cubanite (CuFe2S3) in Pnma by revPBE -> ΔEf -0.36 eV/atom
löllingite-type As2Ru by revPBE -> ΔEf -0.33 eV/atom
rocksalt NSc by LAK -> ΔEf -2.06 eV/atom [lab value: formation enthalpy = -75 kcal/mol (298 K)]
K2Ce(PO4)2 in I41/amd by hybrid DFT (HSE06) -> ΔEf -2.67 eV/atom